Computed values

When a Ga atom (neighbours O at 1.80, 1.81, 2.03 and 2.03 Å; nearest metal Ga at 2.76 Å; 2.16 Å from the defect) at an O vacancy (charge +2; the missing O was bonded to 3 Ga; nearest metals Ga at 2.2 Å, Ga at 2.3 Å, Ga at 2.3 Å, Ga at 3.4 Å and In at 3.4 Å) in indium gallium oxide (amorphous, 1 In per 5 Ga) is calculated with r2SCAN meta-GGA (remark: not checked against measurements; a learned potential made the glass; without the cell's charged background, about 0.2 eV higher per unit of positive charge; with the core hole its sign may differ), the Ga 1s BE shift (initial state only) vs. mean Ga BE of the defect-free film is 0.66 eV and the defect-induced initial-state shift in the Ga 1s binding energy of the same atom is 0.91 eV.
When gaseous TeH(NHMe) (name: hydrido(methylamido)tellurium) is calculated with binary-encounter-Bethe (BEB) theory on G0W0 levels//ωB97X-D3(BJ) (remark: not checked against measurements), the total electron-impact ionization cross section Q_ion(10 eV) is 0.585 Å², the total electron-impact ionization cross section Q_ion(12 eV) is 1.53 Å², the total electron-impact ionization cross section Q_ion(15 eV) is 3.10 Å², the total electron-impact ionization cross section Q_ion(20 eV) is 5.74 Å², the total electron-impact ionization cross section Q_ion(30 eV) is 9.15 Å² and the total electron-impact ionization cross section Q_ion(50 eV) is 11.4 Å².
When Ru at the Σ19 (331)[1-10] symmetric tilt grain boundary in fcc Cu (one solute atom per 1.11 nm²) is calculated with r2SCAN meta-GGA (remark: only its sign was checked against measurements), the Rice-Wang change in cleavage work per impurity atom (negative when embrittling), impurity at its minimum-energy site on either cleaved surface is 0.17 eV and the ΔW_sep (solute at its lowest-energy fracture-surface site) is 0.02 J/m2.
When a surface Si atom (bonded to O and 2 C, and to O of the adsorbate; 1.4 Å below the adsorbate-free surface's top heavy atom) beside reacted SOCl2 (turned into CH3Cl2OS (with CH3 from the slab, on Si)) on α-cristobalite SiO2(101) with 2.4 OSiMe3 and 2.4 OH per nm² (coverage 0.61 per nm²) is calculated with r2SCAN ΔSCF on r2SCAN+rVV10 geometries (remark: its lab check passed, but had no case like this; one of several forms of this termination; other products may be lower), the Si 2p3/2 binding energy (referenced to the vacuum level of the adsorbate-free surface, calibrated to one measured line) is 106.52 eV, the binding energy offset of the silicon 2p3/2 photoemission peak from the substrate's own peak is -1.32 eV, the Si 2p3/2 XPS shift due to initial-state effects, measured from the substrate's own peak is -0.99 eV and the final-state relaxation term in BE(Si 2p3/2) − BE(substrate Si 2p3/2) is -0.33 eV.
When the formation of TiF3(OP(O)(OH)2) and NH3 from H3PO4 and TiF3(NH2) in water (purely implicit solvation in pure water, undissociated molecules at 1 M) is calculated with ωB97M-V/SMD//B3LYP-D4 (remark: checked against only a few measurements), the reaction free energy at 25 °C is -41.4 kJ/mol and the reaction energy (electronic, no ZPE or thermal corrections) is -53.1 kJ/mol.
We ran rev-vdW-DF2 on SiCl/Rh(100) (1.16 nm² of surface per periodic cell) (remark: at best metastable in rev-vdW-DF2; a forced packing, past saturation) and found that its integral formation energy per adsorbate at 11.2 nm⁻² coverage, vs. SiH4(g), HCl(g) and H2(g) is -2.77 eV.
When the recoil ejection of H from the surface of hydrogen-terminated silicon (100)-(2×1) with singly capped dimer atoms, modified by adding 5.1 × 10¹⁴ cm⁻² of HF (4.345 eV H recoil perpendicular to and away from the surface, outermost site, 1 H–Si surface bond, cell area 1.18 nm², 0 K, one run) is calculated with r2SCAN molecular dynamics, the maximum force opposing ejection of the H atom is 2.93 eV/Å, the outward normal displacement of H at peak force is 0.80 Å, the trajectory angle to the surface normal upon detachment of the hydrogen is 45 °, the parallel kinetic energy E∥ of H on clearing the surface is 0.23 eV, the kinetic energy in the slab upon escape of the hydrogen atom is 0.06 eV and the displacement of the most displaced slab atom as the hydrogen atom clears the surface is 0.18 Å.
When an O atom (neighbours In at 2.09 Å (which has 6 O), In at 2.19 Å (6 O), In at 2.20 Å (6 O), In at 2.30 Å (5 O); 2.88 Å from the defect) at an O vacancy (charge +2; the missing O was bonded to 4 In; nearest metals In at 1.8 Å, In at 2.3 Å, In at 2.5 Å, In at 2.8 Å and Ga at 3.5 Å) in indium gallium oxide (amorphous, 2 In per 1 Ga) is calculated with r2SCAN ΔSCF (remark: not checked against measurements; a learned potential made the glass; includes a lasting rearrangement of the glass; without the cell's charged background, about 0.2 eV higher per unit of positive charge), the O 1s chemical shift in binding energy, referenced to the average of all O sites in the defect-free film is 0.26 eV.
When the reaction Ta(CH3)3Cl2* → Ta(CH2)(CH3)2Cl2* + H* on Al-terminated Al3Ta(110) precovered with 17.9 Ta per nm² (1.4 nm² cell) is calculated with harmonic transition-state theory on optB88-vdW//rev-vdW-DF2 (remark: the same calculation in rev-vdW-DF2 missed its lab check on clean surfaces' barriers; it may split as it lands; may be too fast, as any rise to the separated fragments isn't counted), the log10(k1/s⁻¹), forward step, T = 200 °C is 11.5, the log10(k1/s⁻¹), forward step, T = 300 °C is 11.8 and the log10(k1/s⁻¹), forward step, T = 400 °C is 12.1.
We ran harmonic transition-state theory on rev-vdW-DF2 on the reaction Ir(MeCp)(cod)* → Ir(cod)* + (MeCp)* on Ir(211) precovered with 7.7 O per nm² (1.82 nm² cell, cod: 1,5-cyclooctadiene) (remark: this method missed its lab check on clean surfaces' barriers; may be too fast, as any rise to the separated fragments isn't counted) and found that its log10 of the reactive uptake coefficient at 300 °C, excluding site blocking by the layer is 0.0.
When Pb substituting for In in zinc-blende indium monoantimonide (F-43m) is calculated with HSE06 + a hydrogenic model with r2SCAN's band mass (remark: an unsure finite-size correction; spin-orbit coupling matters here, and is left out; this method missed its lab check), the (+1/0) donor level above the valence band is 0.36 eV and the (+1/0) donor level below the conduction band is 0.00 eV.
We ran r2SCAN meta-GGA on MgZnO2 (Pmc21) with Sb on 6.25% of the Zn sites (1.3×10²¹ cm⁻³) (ordered alloy, periodic array of neutral dopants, at the undoped r2SCAN lattice, site symmetry m, no spin-orbit coupling) (remark: not checked against measurements; another form is close in energy, and other methods may prefer it) and found that its ΔE of the lowest split CBM level (doped minus undoped) is -1.903 eV, its spectral weight of the lowest level of the split conduction band edge is 19 %, its doping-induced shift of the second-lowest level of the split conduction band edge is 0.341 eV and its spectral weight of the second-lowest sublevel of the split CBM is 75 %.
We ran ωB97M-V/C-PCM//B3LYP-D4 on the aqueous cleavage of the Nb-O bond of NbO(OH)2-ONbO(OH)2 (a cluster model of Nb2O5) by F⁻ (3 further explicit waters, etchant at 1 mol/L, a path on which the metal first binds the new group) (remark: this method missed its lab check; no saddle was found, so a constrained structure stands in for it; includes the metal's uptake of water; the metal may hold too few waters; forms with a further bridge, which can be much lower, were left out) and found that its ΔG_TS2 relative to the free reactants (Nb-O breaking, T = 25 °C) is -49.0 kJ/mol.
We ran HSE06-D3(BJ)//r2SCAN+rVV10 on the reaction NH2* + H* → NH* + H2(g) (elimination from an adsorbed fragment; the group's H leaves with the other site's H) at two bonded surface atoms (Al-NH2 and N-H) on otherwise clean AlN(10-10) (1.23 nm² cell) (remark: not checked against measurements; a structure isn't fully relaxed; the surface rearranged as it relaxed) and found that its activation barrier from the start of the path is 6.01 eV.
When a vacancy of As next to interstitial H in zinc-blende GaAs (F-43m) (net spin 0 μB at charge 0 and 1 μB at charge -1, in a metastable form at charge 0 and -1) is calculated with HISS (remark: one charge is never the lowest (negative U)), the ΔQ (0/-1) is 4.96 amu^½ Å and the largest atom displacement on changing charge state, 0/-1 is 0.54 Å.
When the ligand transfer F* + Si(CH3)4 → CH3* + SiF(CH3)3, which hands CH3 to a top Sc atom (originally bonded to 6 F) on hexacoordinate site on the (100) face of ScF3 (simulation cell with a 1.62 nm² cross-section parallel to the surface) is calculated with RPBE//r2SCAN+rVV10 (remark: r2SCAN+rVV10 missed its lab check on barriers), the activation energy from the adsorbed state is 2.40 eV, the transition-state energy relative to the separated reactants is 2.30 eV, the reverse activation barrier relative to an intermediate is 1.05 eV and the effective barrier including desorption, defined as the largest rise from any state to a later state is 2.40 eV.
When gaseous SnH2(NH2) (name: amidodihydridotin) is calculated with binary-encounter-Bethe (BEB) theory on G0W0 levels//ωB97X-D3(BJ) (remark: not checked against measurements), the electron ionization (EI) cross-section peak energy is 60 eV.
When randomly placed Mg atoms on Mo sites in Mo (Im-3m) (3.0 per 100 lattice sites) is calculated with r2SCAN on PBEsol geometries, the Fermi-level DOS per atom is 0.51 states/(eV atom).
When antipolar orthorhombic Pbca ZrO2 with cation fractions of 6.25% barium and 6.25% tungsten (zero pressure, one Zr28Ba2W2O64 SQS) is calculated with DFT-LDA (remark: not checked against measurements), the shortest axis of the pseudocubic unit cell is 5.038 Å, the intermediate-length cell edge in the pseudocubic setting is 5.075 Å and the maximum pseudocubic lattice parameter is 5.227 Å.
When a 4-atom Mg cluster on monolayer 1T-PtSe2 is calculated with r2SCAN+rVV10 (remark: this method missed its lab check; reactions weren't searched for, so a lower one may exist), the energy of the surface-bond-breaking configuration relative to the lowest-energy intact configuration is -4.15 eV.
When ZnEt2 adsorbed on GaN(0001), with three F for every four top Ga atoms (coverage 0.95 per nm², reacted: split into ZnC2H5 (on F) and C2H5 (on Ga), 1 Zn-C bond opened) is calculated with r2SCAN+rVV10 (remark: not checked against measurements; the slab has an unscreened polarization field; other products may be lower), the energy of reactive adsorption from the gas phase, negative for exothermic adsorption is -3.36 eV.
When a Sn interstitial defect in c-boron monoarsenide (at the lowest point of the migration energy curve) is calculated with DFT (PBEsol) (remark: not checked against measurements), the P_min (q = 0), lowest principal value of the elastic dipole tensor Pij (P > 0 for expansion) is 22.0 eV, the second-largest principal component of the elastic dipole tensor for charge state 0 (positive if the defect expands the lattice) is 30.6 eV and the largest eigenvalue of the defect force-dipole tensor at charge 0 (positive when the defect expands the lattice) is 46.7 eV.
We ran RPBE//r2SCAN+rVV10 on the reaction O-H* + SiH2Cl2 → O-SiH2Cl* + HCl (first ligand exchange) on hydroxylated anatase TiO2(001) (4.7 terminal OH nm⁻²) (cell cross-section 1.28 nm² parallel to the surface) (remark: not checked against measurements; a more strongly bound state lies off this path) and found that its adsorption energy before reaction (negative if bound) is 0.21 eV.
When a surface Ta atom (bonded to 10 Ta, and to O of the adsorbate; level with the adsorbate-free surface's top heavy atom; one of 5 alike) beside reacted O3 (split into 3 × O (on Ta)) on adsorbate-free Ta(110) (surface coverage 0.81 nm⁻²) is calculated with PBEsol ΔSCF on r2SCAN+rVV10 geometries (remark: other products may be lower), the BE(Ta 4f7/2) relative to the Fermi edge with single-line experimental calibration is 22.28 eV and the binding energy offset of the tantalum 4f7/2 photoemission peak from the substrate's own peak is 0.71 eV.
When P substituting for Si neighboring B substituting for Si in sinoite (disilicon dinitride oxide) (most favourable atomic arrangement for each defect charge) is calculated with r2SCAN meta-GGA (remark: not checked against measurements), the V_rel (q = +1, EF = VBM) is -17.6 Å^3 and the relaxation volume at charge +1, Fermi level at the bottom of the conduction band is -6.9 Å^3.
When the band of the Ru-O stretch of O bonded to Mo and Ru (one mode per cell) at the reacting site after the step MoO2Cl* → MoO2* + Cl* (earlier: MoO2Cl2 dissociates at its bond to Cl) on adsorbate-free Ru(0001) (cell covering 1.0 square nanometres) is calculated with r2SCAN+rVV10 (remark: not checked against measurements; the product may have lower forms), the infrared intensity per cell for polarization perpendicular to the surface is 6.0 km/mol.
When the Ruddlesden-Popper phase Ca5Sn4O13 (Cmc2_1, fully optimized at zero pressure, axes referred to the Ruddlesden-Popper aristotype, a ≤ b) is calculated with DFT (PBEsol) (remark: the same calculation in PBEsol on the r2SCAN+rVV10 structure missed its lab check), the clamped-ion permittivity ε∞,a is 4.27, the relative permittivity at optical frequencies for E ∥ b is 4.27 and the clamped-ion dielectric constant in the c direction is 4.20.
When an O atom (bonded to H and Si, and to Si of the surface) of intact adsorbed SiMe3(OH) on pristine NiSi(010) in the Pnma setting with b as the smallest lattice parameter (surface coverage 0.89 nm⁻²) is calculated with r2SCAN ΔSCF on r2SCAN+rVV10 geometries (remark: not checked against measurements; the thin slab distorts; the surface is metastable, as it has a lower form), the core-level O 1s binding-energy shift (relative to O bonded to H and Si in gaseous SiMe3(OH), after adding the adsorbate-free surface's work function) is 0.05 eV, the initial-state part of the O 1s shift (relative to O bonded to H and Si in gaseous SiMe3(OH), after adding the adsorbate-free surface's work function) is 3.23 eV and the final-state (screening) part of the O 1s shift (relative to O bonded to H and Si in gaseous SiMe3(OH), after adding the adsorbate-free surface's work function) is -3.18 eV.
We ran r2SCAN+rVV10 on rescaled r2SCAN geometries on an O interstitial defect in hafnium diboride (P6/mmm) (O absorbed from O2 gas into its preferred site, coordinated to 1 B) (remark: not checked against measurements) and found that its solution energy without ZPE correction is 1.77 eV and its solution energy including r2SCAN zero-point energy is 1.85 eV.
We ran r2SCAN+rVV10 on Ba-doped polar orthorhombic Hf0.5Zr0.5O2 (Pca2₁) with Ba on 6.25% of cation sites and charge-compensating vacancies on 3.12% of O sites (epitaxial constraint: polar phase (001), biaxial strain 0%, orientation of lowest energy for this phase, 1 SQS, Hf15Zr15Ba2O62) and found that its cell volume per cation is 34.15 Å^3 and its σin-plane, mean (+ tensile, − compressive) is 0.0 GPa.
We ran r2SCAN ΔSCF on Ta on W's site next to interstitial H in 2H-WS2 (P63/mmc) (2H polytype, at the measured lattice, charge 0, atom: S with 2 W at 2.41 Å and 1 Ta at 2.42 Å, 2.4 Å from the defect) (remark: such values missed their lab check, which had only other elements) and found that its binding-energy shift of the S 2p photoemission peak from its position in the defect-free material is -0.25 eV, its initial-state contribution to the S 2p core-level shift relative to the perfect crystal is -0.28 eV and its screening contribution to the S 2p binding-energy shift with respect to the pristine crystal is 0.03 eV.
When interstitial C in WSi2 (I4/mmm) (most stable site, C next to 3 Si and 2 W, C taken from diamond) is calculated with r2SCAN meta-GGA (remark: not checked against measurements), the solution energy without ZPE correction is 4.76 eV.